Computed values

| compound | space group | method | net magnetization [μB per atom] |
|---|---|---|---|
| Bi2MgTiO6 | P21/c | r2SCAN meta-GGA | 0.0 |